Calculated properties

We ran GFN1-xTB (tight binding) on ordered InAs₀.₇₅Sb₀.₂₅ (No. 160) (remark: without LO-TO splitting) and found that its highest zone-center phonon frequency is 228 cm⁻¹.
We ran PBEsol on Sc₅YN₆ (No. 47) (remark: without LO-TO splitting) and found that its highest zone-center phonon frequency is 628 cm⁻¹.
When hcp Ag (No. 194) ([112̄0]–[0001] shear strain: +0.75%) is calculated with mBEEF, the density of states within about 0.2 eV of the Fermi level is 0.270 states/eV per atom, the mean Fermi velocity is 14.12 10⁵ m/s, the energy relative to the unstrained cell is 0.035 meV/atom and the shear stress is 0.119 GPa.
When Sb₃GaN₂As₂ (No. 38) is calculated with r²SCAN, the formation energy is 0.4 eV per atom.
When Ti2Cr (Cmcm) is calculated with AM05, the volume is 15 Å³ per atom.
We ran r²SCAN on La₄NiIn₃ (No. 25) and found that its volume is 30 Å³ per atom.
We ran PBEsol on Mg₃Pb₄S₇ (No. 166) (remark: without LO-TO splitting) and found that its highest zone-center phonon frequency is 324 cm⁻¹.
We ran PET-OMAD-S (machine-learned potential) on chalcopyrite CuBSe₂ (No. 122) and found that its bulk modulus is 96 GPa.
We ran HSE06 on Ba2SnGeO6 (P21) and found that its theoretical band gap is 4.5 eV.
When MoIrPt (No. 107) is calculated with OFR2, the volume is 15 Å³ per atom.
When Cs₃FI₂ (No. 164) is calculated with PBEsol, the hole mass (harmonic mean over directions) is 1.328 m_e, the shear modulus (Hill average) is 3.86 GPa, the Young's modulus (Hill average) is 10.52 GPa, the elastic constant C11 is 14.31 GPa and the elastic constant C12 is 11.35 GPa.
We ran PBEsol on Ta₂WTiC₄ (No. 38) and found that its volume is 11 Å³ per atom.